DFT results

PBEsol gives Al3GaB2N6 (Cm, no. 8) an a of 10.88 angstrom, a cell length b of 2.928 angstrom and a lattice parameter c of 6.978 angstrom.